AgCdPO4 (space group I-4, no. 82) | r2SCAN0 | theoretical band gap 4.05 eV